{"compound": "Te2Se", "space_group": "R3m", "system": "(11-20) surface, ending in half a plane of Te2Se over Te2Se, from the bulk band edges", "method": "r²SCAN+rVV10", "electron affinity χ [eV]": 4.7}
{"compound": "CuAu-ordered AsGa2P", "system": "(001) surface plane, top layer a half layer of Ga, then P and, on the other side, top layer a half layer of Ga, then As", "method": "r2SCAN meta-GGA", "averaged surface energy E_surf [J/m^2]": 1.10, "empty surface state depth below EC [eV]": 0.48, "mean tensile surface stress τ (in-plane average) [N/m]": -0.1}
{"compound": "La2GeBrCl", "space_group": "P3m1", "method": "r²SCAN+rVV10", "calculated minimum direct energy gap [eV]": 0.68}
{"compound": "MgO6Sr2Te", "space_group": "C2/m, monoclinic", "system": "(31-1) surface plane, top layer O, then O, from the bulk band edges", "method": "r2SCAN meta-GGA", "ionization energy [eV]": 6.8}
{"compound": "ZrOTe", "space_group": "P4/nmm", "system": "Nb on Zr's site", "method": "HSE06 hybrid DFT", "trap level Et − Ev (+1/0) [eV]": 0.06, "trap depth Ec − Et (+1/0) [eV]": 1.23}
{"compound": "chalcopyrite AlGaN2", "system": "Si incorporated on the Al sublattice", "method": "HSE06 hybrid DFT", "trap level Et − Ev (+1/0) [eV]": 4.18, "trap depth Ec − Et (+1/0) [eV]": 0.05}
{"compound": "Ca6GaN5", "space_group": "P6_3/mcm, hexagonal", "system": "vacant Ga site", "method": "r²SCAN with HSE06 band edges", "trap level Et − Ev (+3/+2) [eV]": 1.17, "trap depth Ec − Et (+3/+2) [eV]": 0.46}
{"compound": "beta-silicon nitride", "space_group": "P6_3/m, hexagonal", "system": "Hf incorporated on the Si sublattice paired with C incorporated on the N sublattice", "method": "HSE06 hybrid DFT", "remark": "some electrons of C_N–Hf_Si(-2) may be the host's own; some electrons of Hf_Si(-2) may be the host's own", "pairing energy for Fermi energy at the conduction band edge (energy cost of separating the pair) [eV]": -1.65}